{"compound": "bare GaN(10-10)", "system": "C atom (in C2H5O; bonded to 2 H, O and C) of reacted EtOH (split into C2H5O (on Ga) and H (on N)), coverage 1.01 per nm²", "method": "PBEsol ΔSCF on r2SCAN+rVV10 geometries", "remark": "not checked against measurements; other products may be lower", "core-level C 1s binding-energy shift (relative to C bonded to 2 H, O and C in gaseous EtOH) [eV]": -1.80}
{"compound": "M-phase (P21/c) Hf₀.₅Zr₀.₅O₂ (010) film with 6 layers of metal ions and vacuum on both sides", "system": "alternating Hf and Zr planes, bare surfaces", "method": "one-shot HSE06 on r2SCAN+rVV10 orbitals and geometries", "remark": "not checked against measurements", "surface formation energy (mean of both faces) [J m-2]": 1.4, "energy difference E − E_m (m: bulk monoclinic P21/c phase) [meV per cation]": 374.6}
{"compound": "β-Si3N4(0001) with 6.0 Si-H and 6.0 NH per nm²", "system": "surface N atom (bonded to 3 Si; 1.6 Å below the surface's top heavy atom; one of 12 alike)", "method": "r2SCAN ΔSCF on r2SCAN+rVV10 geometries", "remark": "its lab check passed, but had no case like this", "N 1s core ionization energy (vacuum-level reference, calibrated using one measured peak) [eV]": 401.50}
{"compound": "vacancy-compensated Lu-doped Pca2₁ ZrO₂, Lu on 6.25% of cation sites and vacancies on 1.56% of O sites", "system": "fully relaxed, one Zr₃₀Lu₂O₆₃ special quasirandom structure (SQS), single-domain, x_1 along the long axis and x_3 along P, with P referenced to fluorite", "method": "r2SCAN+rVV10", "remark": "not checked against measurements", "C44 [GPa]": 82, "C55 [GPa]": 79, "C66 [GPa]": 113}
{"compound": "4H-SiC", "space_group": "P63mc", "system": "Ti on Si's site, 4H polytype, quasi-cubic (k) Si site, neutral, 1e20 defects/cm³", "method": "HSE06 (partly with r2SCAN force constants) + T-matrix and Boltzmann transport", "remark": "the same calculation in r2SCAN missed its lab check; from a small supercell, whose images affect the defect strongly", "lattice thermal conductivity perpendicular to the c axis at 300 K [W/m·K]": 266, "lattice thermal conductivity along the c axis at 300 K [W/m·K]": 225}
{"compound": "wurtzite CuI, 180° domain wall, (21-30) wall plane", "system": "array of kinks spaced 2.5 cells apart on an IDB*, wall moves as the kinks move, +3% equibiaxial strain in the (0001) plane", "method": "HSE06 on r2SCAN+rVV10 geometries", "remark": "not checked against measurements", "domain wall energy density [mJ/m²]": 79.1, "Peierls barrier of the domain wall per unit area [mJ/m²]": 14.9}
{"compound": "Al₂LiRh", "space_group": "Fm-3m", "method": "RPBE + Boltzmann transport with electron-phonon scattering", "remark": "the same calculation in r2SCAN missed its lab check", "resistivity due to electron-phonon scattering at 295 K [μΩ cm]": 9.25, "electron mean free path at 295 K, ρλ/ρ_ph [nm]": 9.27}
{"compound": "gaseous CaCl2⁻", "system": "doublet, anion of: calcium dichloride", "method": "ωB97X-D3(BJ)", "zero point energy (ZPE) [eV]": 0.044}
{"compound": "gas-phase reaction GeCl3(OEt) → GeCl3 + OEt", "method": "a collision-limit estimate on ωB97M(2)//PBE0-D3(BJ)", "remark": "not checked against measurements", "upper limit of log10 k∞ (k∞ in s⁻¹) at 200 °C": -20.8, "upper limit of log10 k∞ (k∞ in s⁻¹) at 300 °C": -13.6, "upper limit of log10 k∞ (k∞ in s⁻¹) at 400 °C": -8.6}
{"compound": "AlN(10-10) with 1 ML of OH on Al and 1 ML of H on N (1 ML = one per top-layer atom of that element)", "system": "Hf atom (in C6H18HfN3; bonded to 3 N, and to 2 O of the surface) of the adsorbed product of the step O-H* + Hf(NMe2)4 → O-Hf(NMe2)3* + HNMe2, adsorbed at a surface density of 1.08 × 10¹⁴ per cm²", "method": "PBEsol ΔSCF on r2SCAN+rVV10 geometries", "remark": "its lab check passed, but had no case like this; the surface is metastable, as it has a lower form; its calibration, in a metal, may not carry over; the product may have lower forms; less sure for a transition metal in a compound", "Hf 4f7/2 XPS binding energy referred to the vacuum level of the surface before adsorption and calibrated to a single measured peak [eV]": 19.38}
{"compound": "H at the Σ17 (530)[001] symmetric tilt grain boundary in bcc Mo", "system": "one solute atom per 0.87 nm²", "method": "PBEsol", "remark": "the same calculation in r2SCAN missed its lab check", "E_seg at the most stable segregation site, relative to an interstitial site in bulk Mo (negative if bound) [eV]": -0.86}
{"compound": "amorphous InGaZnO4 (cooled at 270 K/ps)", "system": "O atom (of a hydroxyl; neighbours Ga at 1.87 Å (which has 4 O), In at 2.26 Å (6 O); H at 0.983 Å; 0.98 Å from the defect) at interstitial H (charge +1; as a hydroxyl; nearest metals Ga at 2.4 Å, Ga at 2.6 Å, In at 2.7 Å, In at 2.8 Å and Ga at 2.9 Å)", "method": "HSE06 on r2SCAN geometries", "remark": "such values missed their lab check; a learned potential made the glass; the sign means little, as η is near 1", "¹⁷O quadrupole coupling constant (C_Q) [MHz]": 5.67, "electric field gradient asymmetry parameter": 0.83}
{"compound": "wurtzite Al₀.₆₇Sc₀.₃₃N doped with Zn on 18.8% of cation sites and charge-compensated by vacancies on 6.25% of the N sites", "system": "stress-free, Al₂₃Sc₁₆Zn₉N₄₅ SQS supercell, one configuration", "method": "LDA", "remark": "the same calculation in r2SCAN+rVV10 missed its lab check", "thickness coupling coefficient kt² [%]": 24.6}
{"compound": "reaction OsBr₃(g) → OsBr₂(g) + Br(g)", "method": "B2GP-PLYP-D3(BJ)//ωB97X-D3(BJ)", "remark": "not checked against measurements", "0 K bond dissociation energy [eV]": 2.71}
{"compound": "ThCr2Si2-type Co₂ScSi₂", "system": "r2SCAN-relaxed structure", "method": "LAK + Boltzmann transport with a constant mean free path", "remark": "the same calculation in r2SCAN missed its lab check; a component's sign depends on the scattering that is assumed", "ordinary Hall coefficient R_0 at 295 K in a weak field parallel to a (negative for electron-like carriers) [×10⁻¹⁰ m³/C]": 3.69, "initial slope dρ_H/dB of the ordinary Hall resistivity at 295 K for B ∥ c (negative if electron-like) [×10⁻¹⁰ m³/C]": -0.445, "directional mean of the ordinary Hall coefficient for ω_cτ ≪ 1 at 295 K (R_H < 0 for electrons) [×10⁻¹⁰ m³/C]": 2.31}
{"compound": "HfO₂ (polar orthorhombic, No. 29) doped with Al on 12.5% of cation sites and F on 6.25% of anion sites", "system": "stress-free, Hf₂₈Al₄O₆₀F₄ SQS supercell, one configuration", "method": "PBEsol", "remark": "not checked against measurements; a more distorted form of the stress-free polar phase is lower", "a [Å]": 5.245, "b-axis length [Å]": 4.971, "c-axis lattice constant [Å]": 5.034}
{"compound": "restructured amorphous Al₂O₃ surface bearing OH groups following uptake of 5.4 HCl per nm²", "system": "removal of one surface atom as AlCl3(g), cell area 1.11 nm²", "method": "rev-vdW-DF2//r2SCAN+rVV10", "remark": "not checked against measurements; a rebuilt layer, which a real surface needn't reach; an upper bound; one patch of a glass that a learned potential made", "ΔE_removal at the most favorable site found, with any ligands drawn from the surface [eV]": 2.74}
{"compound": "SrTiO₃ (perovskite, 8 f.u. cell, 4 Ca in place of Sr)", "system": "one quasi-random cell, (001) film at 0% biaxial strain, space group Pm", "method": "r2SCAN+rVV10", "remark": "not checked against measurements; for one orientation of the dopants", "oxygen character of the valence-band-edge states": 0.98, "Ti character of the CBM": 0.94}
{"compound": "single gas-phase pair of neutral N and Cd atoms", "system": "collision: head-on, energy: CM frame, electronic state: lowest found", "method": "scalar-relativistic PBE0", "remark": "not checked against measurements", "r_min at 1000 eV [Å]": 0.4403, "r_min at 3000 eV [Å]": 0.2833}
{"compound": "wurtzite ZnO with Y on 8.33% of the cation sites and compensating vacancies on 4.17% of the cation sites", "system": "stress-free, one quasi-random Zn42Y4O48 cell", "method": "r2SCAN+rVV10", "density (ρ) [g/cm³]": 5.655}
{"compound": "a-TiO₂ with an OH site density of 4.1 sites/nm²", "system": "MoO2Cl2 adsorbed on a full inhibitor layer of butanethiol (bound by BuSH + OH* → C4H9S* + H2O; 2.7 per nm²), at a gas pressure of 10 Pa, in a 1.46 nm² simulation cell", "method": "transition-state theory on rev-vdW-DF2//r2SCAN+rVV10", "remark": "not checked against measurements; one patch of a glass that a learned potential made; with estimated vibrations", "lg θ_eq for molecular adsorption at 400 °C, with no reactions considered": -5.5}
{"compound": "rutile-structured TiO₂ with 2 bismuth substituted for titanium and 1 missing oxygen atom per 16 formula units", "system": "stress-free Cm structure, most stable atomic arrangement found, ideal rutile cell setting (a ≤ b)", "method": "PBEsol", "remark": "not checked against measurements; the rutile cell can't hold a distortion that may lower it", "lattice constant a [Å]": 4.635, "cell length b [Å]": 4.635, "c lattice parameter [Å]": 3.026, "V_cell/Z [Å^3]": 32.50, "maximum lattice angle deviation from 90° [°]": 0.4}
{"compound": "Si₃₂P₄O₇₄ supercell representing PSG with Si/P = 8", "system": "reaction P-O + NH3 → P-NH2 + H-O of one molecule with one P-O bond, one bond selected for low product energy, r = 1.58 Å, CN(attacked P) = 4 O, CN(leaving O) = 1 P + 1 Si, angle at the leaving atom 147°", "method": "r2SCAN+rVV10", "remark": "the glass is a bond-switching model", "zero-point energy correction to the reaction energy (relative to the free gas and the empty glass) [eV]": 0.11}
{"compound": "gas-phase reaction Si(SiH3)(OMe)3 → Si(SiH3)(OMe)2 + OMe", "method": "CCSD(T)//PBE0-D3(BJ)", "remark": "not checked against measurements", "bond dissociation enthalpy at 298 K [kJ mol⁻¹]": 498.8}